DFT results

bare Ir(111) surface, reaction TiCl3* → TiCl2* + Cl* (further dissociation; following TiCl4 → TiCl3* + Cl*; the grafted Ti is bonded to three Ir of the surface), surface cell area 1.02 nm²; r2SCAN+rVV10 (remark: not checked against measurements); Ea: 0.46 eV; activation energy for the back reaction: 0.20 eV
gas-phase ligand exchange Ru(dmpd)2 + AlH3 → RuH(dmpd) + AlH2(dmpd), dmpd: 2,4-dimethylpentadienyl; PBE0-D3(BJ)//ωB97X-D3(BJ) (remark: not checked against measurements; one step's saddle wasn't found in DFT); 298 K enthalpy of the transition structure for elementary step 1 of 2 on the singlet PES relative to infinitely separated reactants: 15.8 kJ/mol